Computed values

BiSbIn2O6 in Pmn2_1
functional: DFT (r2SCAN)
crystallographic density Dx: 8.008 g/cc
mean nearest-neighbor separation: 2.109 angstrom
lattice constant a: 8.063 angstrom
lattice constant b: 6.117 angstrom
unit-cell edge length c: 5.519 angstrom
average distance from Bi to its 3 nearest neighbors: 2.194 angstrom